Compound	Space group	Case	Method	Result
YScPt4Si2	Amm2	-	r2SCAN	real part of the dielectric function at 633 nm 13; ε$_{2}$ at 633 nm 19
Mg5Ag6In	Immm	-	r2SCAN	E$_{form}$ -0.20 eV per atom
trigonal Mg$_{3}$Pt$_{2}$	P$\bar{3}$m1	-	r2SCAN	E$_{form}$ -0.75 eV per atom
monoclinic HgCr(SeO$_{4}$)$_{2}$	C2/m	-	r2SCAN	hole effective mass at 2° from the c axis 1.2 m_e; valence-band hole effective mass at an angle of 2° to the reciprocal axis a* 3.6 m_e; effective hole mass parallel to b 7.6 m_e
Li2PtAu5	I4/mmm	-	r2SCAN	absorption cross section per particle volume (C$_{abs}$/V) for a small sphere immersed in water, 400 to 700 nm 22 μm²/μm³; absorption cross section per particle volume (C$_{abs}$/V) for a small sphere immersed in water, 700 to 1350 nm 3.6 μm²/μm³
orthorhombic MoPd	Pmma	-	r2SCAN	elastic constant C$_{11}$ 476 GPa; elastic constant C$_{12}$ 141 GPa; elastic constant C$_{13}$ 158 GPa; elastic constant C$_{22}$ 444 GPa; elastic constant C$_{23}$ 153 GPa; elastic constant C$_{33}$ 402 GPa
monoclinic C$_{5}$H$_{3}$CuIN$_{3}$S	P2$_{1}$/c	-	r2SCAN+rVV10	C–H nearest-neighbor distance 1.08 Å; C–N nearest-neighbor distance 1.17 Å; C–S nearest-neighbor distance 1.64 Å; Cu–N nearest-neighbor distance 1.88 Å; C–I nearest-neighbor distance 2.10 Å
triclinic CrV$_{2}$Cl$_{6}$	P$\bar{1}$	-	r2SCAN+U+rVV10	hole DOS mass m$_{dh}$ 9.3 m_e; valence band effective density of states N$_{v}$ at 300 K 7.2e+20 cm^-3; separation of the two highest valence bands in the VBM spin channel 0.27 eV
SmPtGe2	Immm	-	r2SCAN	average QTAIM charge of Sm 1.60 e; average QTAIM charge of Pt -1.30 e; average QTAIM charge of Ge -0.15 e
pyrite-type MgSe$_{2}$	-	-	HSE06	computed energy band gap 2.64 eV
RbK2CdBr5	I4/mcm, #140	-	r2SCAN+rVV10	volume 33.0 Å3/atom
cubic TaNbCrRu	F$\bar{4}$3m	99Ru Mössbauer effect	r2SCAN	ruthenium isomer shift referenced to metallic ruthenium 0.18 mm/s; Ru quadrupole interaction eQV_zz 0.00 mm/s